In diffusion along the coincident-site Rh(111)/Al2O3(0001) heterointerface (Al-terminated α-Al2O3) (coincidence-site match of 3:1 surface cells, θ = 30°, Al2O3 strain -2.2%, -2.2%) was studied in GGA-PBEsol (remark: the same calculation in r2SCAN missed its lab check; an idealized interface; the cell's two interfaces act on each other across the thin layer), where its In_Rh–V_Rh pair migration barrier along [-101] equals 1.90 eV and its In_Rh–V_Rh pair migration barrier along [1-21] equals 1.90 eV.
the product complex of the gas-phase silylation W((CH3)3CN)2(N(CH3)2)2 + SiH4 → W((CH3)3CN)2(N(CH3)2)(SiH3) + HN(CH3)2 (singlet) was studied in ωB97M-V//ωB97X-D3(BJ) (remark: not checked against measurements), where its H − H(separated reactants) at 298 K equals 4.5 kJ/mol.
Within LAK on r2SCAN geometries, an O atom (bonded to 3 In; 2.51 Å from the defect) at an O vacancy (charge +2; the missing O was bonded to 4 In and 1 Zn; nearest metals In at 2.3 Å, In at 2.3 Å, Zn at 2.4 Å, In at 2.4 Å and In at 2.5 Å) in amorphous In-Zn oxide (In:Zn = 2:1) (remark: such values missed their lab check; a learned potential made the glass) is found to have a ¹⁷O quadrupole coupling constant (C_Q) of 4.71 MHz.
Within rev-vdW-DF2, Al(CH3)2Cl on Al/Ni-terminated NiAl(110) with preadsorbed acac (2.4 nm⁻²) (1.64 nm² cell, acac: acetylacetonate) (remark: this method missed its lab check on clean surfaces; the clean surface's cell may differ in width) is found to have an adsorption energy penalty vs. the clean surface (positive = weaker binding) of 0.07 eV.
a single Co adatom on the Cu_0.75Pd_0.25 top layer of Cu(111) was studied in RPBE (remark: not checked against measurements; the added element's arrangement is assumed), where its ΔE_hop, easy direction equals 0.099 eV.
the reaction N2H4* → 2 NH2* on Ir(111) precovered with 1.9 hfac per nm² (1.61 nm² cell, hfac: hexafluoroacetylacetonate) was studied in optB88-vdW//rev-vdW-DF2 (remark: not checked against measurements; the layer rearranges into a higher form than its reference, and a lower one may exist), where its ΔE of reaction with adsorbates at infinite separation equals -0.65 eV.
Sc(N(CH3)2)3 adsorbed on Al/Sc-terminated Al3Sc(111) precovered with 3.4 N(CH3)2 per nm² (periodic surface cell of 2.03 square nanometres) was studied in rev-vdW-DF2 (remark: this method missed its lab check on clean surfaces; the layer rearranges into a higher form than its reference, and a lower one may exist; an adsorbed state may be short-lived), where its ΔE_ads (negative for stable adsorption) equals -1.16 eV and its adsorption energy penalty vs. the clean surface (positive = weaker binding) equals 1.60 eV.
Within r2SCAN+rVV10//rev-vdW-DF2, the reaction CH2CO* → CH2* + CO* on Si-terminated MnP-type RhSi(011) (axes b < a < c) precovered with 15.2 Si per nm² (1.58 nm² cell) (remark: the same calculation in rev-vdW-DF2 missed its lab check on clean surfaces' barriers; the clean surface was searched harder than the layer) is found to have a TS energy shift, covered minus clean surface, gas-referenced of 0.63 eV.
A free-standing 0.62 nm thick (110) film of CoSi in P213 (12 atomic layers, both faces Si-terminated and cut 0.58 Å above the next Co/Si layer, with 3.7 F atoms/nm² adsorbed in an ordered layer on the top face) was studied in r²SCAN (remark: magnetic here, unlike the bulk, perhaps spuriously), where its F height above the topmost atom of the film equals 1.36 Å and its d_min(F_ads–Si) equals 1.62 Å.
Within HSE, a Si vacancy near the SiO2/Si(001) interface (model 3) (2.1 Å from interface 1 into the Si, bonded to 4 Si atoms) (remark: one site in one model; one charge is only metastable; the defect moves or rebonds away from this site; includes a wider rearrangement of the stack; its rebonding leaves an atom further out short of a bond; this method missed its lab check) is found to have a mass-weighted structural difference between the equilibrium geometries in charge states +2 and +1 of 3.1 amu^½ Å.
Within ωB97M-V/SMD//B3LYP-D4, the reaction of Ga(OH)F(H2O)–NHGa(OH)2(H2O) (model compound for GaN) with HF and the H3O⁺ ion that cleaves the Ga–N linkage in water (microsolvated by 3 additional H2O, c(preassociated etchant) = 1 mol/L, entering ligand first adds to the metal center) (remark: this method missed its lab check; in ωB97M-V/SMD it lies below a neighboring minimum, so is no barrier from that side; includes the metal's uptake of water; the metal may hold too few waters; forms with a further bridge, which can be much lower, were left out) is found to have a free energy of the Ga–F bond-forming transition state TS1 relative to the isolated reactants at 25 °C of -42.9 kJ/mol.
Within HSE, a single oxygen vacancy with 2 extra H near the amorphous HfO2/amorphous SiO2 heterointerface (model 2) (z = 0.3 Å into amorphous HfO2, with z = 0 at interface 1) (remark: one site in one model; the passivant doesn't stay bonded at the defect) is found to have a total spin moment in charge state +3 of 1 μB and a maximum Hirshfeld spin moment on a single atom (Hf), charge state +3 of 0.37 μB.